DFT results

r2SCAN+U run on Cu1 O6 Sr1 Te2 (C2/c, #15) finished: Weiss temperature θ_W = -13 K